DFT results

[r²SCAN+rVV10] (benzene)(1,3-cyclohexadiene)ruthenium adsorbed on hydroxylated monoclinic ZrO2(-111), with 4.5 bridging OH per nm², adsorbed as the whole molecule, 0.75 per square nanometre: shortest bond length between an H atom of the adsorbate and an Zr atom of the surface = 2.44 Å, maximum change in Ru–C bond length upon adsorption = 0.044 Å